DFT results

* rock salt indium phosphide, interstitial chlorine (Cl_i): r2SCAN change in total magnetization of the cell upon insertion of one Cl atom 0.00 μB
* Co7NiSi16 (space group Fm-3m, No. 225), interstitial chlorine (Cl_i): r2SCAN change in total magnetization of the cell upon insertion of one Cl atom 0.00 μB